- pristine rutile TiO₂(110), C atom (in C6H14N; bonded to 3 H and C; one of 4 alike) of the adsorbed product of the step SiH3(NiPr2) → SiH3* + NiPr2*, adsorbed at a surface density of 0.87 × 10¹⁴ per cm²: r²SCAN+rVV10 (remark: the product may have lower forms) carbon–hydrogen bond length 1.09 Å, internuclear distance of the carbon-carbon bond 1.53 Å, z coordinate relative to the highest non-hydrogen atom of the slab without adsorbate 2.5 Å
- aluminium nitride, Ru interstitial defect, q = +2: DFT-r2SCAN nearest-neighbor Ru–N distance (3 N atoms) 2.15 Å, spring constant along the Ru–N axis for each of the 3 nearest N atoms 10.9 eV/Å², interatomic distance r between Ru and its 4th–6th closest N atoms 2.20 Å, k_stretch(Ru–N) for the 4th–6th nearest N 7.3 eV/Å², nearest-neighbor Ru–Al distance (3 Al atoms) 2.23 Å, spring constant along the Ru–Al axis for each of the 3 nearest Al atoms 14.5 eV/Å²
- amorphous InGaZnO₄ cooled from the melt at 3 K/ps, O atom (neighbours Zn at 1.97 Å (which has 4 O), Zn at 2.13 Å (5 O), In at 2.18 Å (6 O), In at 2.21 Å (5 O)), pristine, quenched model 8, 1 eV broadening, energies calibrated against the measured ZnO peak: r²SCAN with a full core hole (remark: not checked against measurements; a learned potential made the glass) O K-edge σ_abs at peak 1 of 3 1.30 Mb, σ_abs at O K-edge peak 2 of 3 0.55 Mb, oxygen K-edge X-ray absorption cross section at peak 3 of 3 0.44 Mb
- amorphous In-Ga oxide (In:Ga = 1:2), In atom (bonded to 5 O; 3.43 Å from the defect) at interstitial H (charge +1; as a hydroxyl; nearest metals Ga at 2.3 Å, Ga at 2.7 Å, In at 2.7 Å, Ga at 2.8 Å and Ga at 2.9 Å): DFT-r2SCAN (remark: such values missed their lab check, which had only other elements; a learned potential made the glass; includes a lasting rearrangement of the glass) ¹¹⁵In C_Q 175 MHz, quadrupolar asymmetry parameter ηQ 0.80
- dinickel silicide (space group #62), P interstitial defect, most stable site, P takes a site of Si and pushes that atom out, P next to 9 Ni, host Ni/Si displaced off the lattice sites, P taken from PH3 with release of H2: r²SCAN+rVV10 on rescaled r²SCAN geometries (remark: not checked against measurements; the lowest interstitial has a host atom off its site, which may take a high barrier to reach; in the undisturbed crystal it would dissolve less, bind to vacancies more strongly and perhaps move faster) solution energy E_sol excluding zero-point energy 3.17 eV, impurity solution energy after r2SCAN zero-point correction 3.00 eV
- reaction AlBr* + H* → Al* + HBr* on Al-terminated D023-ZrAl3(110): harmonic transition-state theory on rev-vdW-DF2 (remark: this method missed its lab check on barriers; the path's real top is probably higher; only an estimate, as no saddle converged) log10 k_fwd (s⁻¹ per site, unit coverages) at 200 °C -3.4, log10 k_fwd (s⁻¹ per site, unit coverages) at 300 °C -0.3, log10 k_fwd (s⁻¹ per site, unit coverages) at 400 °C 1.9, log10 of the reverse reaction rate per site in s⁻¹ at unit coverages and 300 °C 12.1
- free-standing wurtzite (P6_3mc) ZnO(0001) slab with 6 cation layers, 2×2 in-plane supercell, A = 36 Å², 4 NH₂⁻ added to the positive termination and an equal number of H⁺ to the negative one: r²SCAN+rVV10 (remark: not checked against measurements) cation layer 1–2 spacing change vs. bulk (layer 1 at the positive polar face) -4.7 %, cation layer 2–3 spacing change vs. bulk (layer 1 at the positive polar face) 0.8 %, cation layer 3–4 spacing change vs. bulk (layer 1 at the positive polar face) 0.3 %, cation layer 4–5 spacing change vs. bulk (layer 1 at the positive polar face) 0.4 %, cation layer 5–6 spacing change vs. bulk (layer 1 at the positive polar face) 0.1 %
- tetragonal SrTiO3 (space group I4/mcm), Al on Ti's site next to F on O's site, charge 0, on the O site with 2 Ti at 1.96 Å and 4 Sr at 2.76 Å, atom: F with 1 Al at 1.95 Å, 1 Ti at 2.21 Å and 4 Sr at 2.71 to 2.84 Å, part of the defect: HSE06 ΔSCF on r²SCAN geometries (remark: such values missed their lab check, which had only other elements) ΔEB(F 1s) relative to F_O (q = +1) 0.06 eV
- sinoite (disilicon dinitride oxide), complex formed by a B atom occupying a Si lattice site and antisite N on the O sublattice, charge -1, spin 1/2, about C1 symmetry, nucleus: Si with 4 N at 1.69 to 1.75 Å, 1.69 Å from the atom with the most spin: DFT-HSE06 (remark: the isotropic part lacks core polarization) Fermi-contact hyperfine coupling a for silicon-29 37.8 MHz, silicon-29 dipolar hyperfine coupling constant (A∥ − A_iso)/2 -1.70 MHz
- interstitial H near the interface of SiO2 on relaxed Si0.25Ge0.75(001), amorphous SiO₂ layer, 5.7 Å away from interface 2, bonded to 1 oxygen when the charge is +1 and to 1 silicon when it is -1: HISS (remark: one site in one model; its depth differs with its charge; the same calculation in HSE06 missed its lab check) (+1/-1) charge transition level above the VBM of Si₀.₂₅Ge₀.₇₅ 0.36 eV
- ordered Hf₀.₅Zr₀.₅O₂ (space group #7), complex formed by a Ga atom occupying a Hf lattice site and a W atom occupying a Hf lattice site, polar orthorhombic phase, Hf and Zr in alternate (001) planes, charge -2, spin 3/2, about C1 symmetry, nucleus: Hf with 7 O at 2.04 to 2.26 Å, 3.43 Å from the atom with the most spin: r²SCAN on HSE06 geometries (remark: hardly checked against measurements for such a metal; the isotropic part lacks core polarization) ¹⁷⁷Hf Fermi contact hyperfine interaction 4.23 MHz, ¹⁷⁷Hf anisotropic hyperfine parameter b (A∥ = a + 2b) 0.17 MHz
- non-crystalline In–Ga–Zn oxide with [In]:[Ga]:[Zn] = 3:1:1, Ga atom (bonded to 4 O; 3.42 Å from the defect) at an O vacancy (charge +2; the missing O was bonded to 3 In; nearest metals In at 2.4 Å, In at 2.5 Å, In at 3.0 Å, Zn at 3.1 Å and In at 3.2 Å): LAK on r²SCAN geometries (remark: such values missed their lab check; a learned potential made the glass) C_Q (e²qQ/h) of ⁷¹Ga 19.7 MHz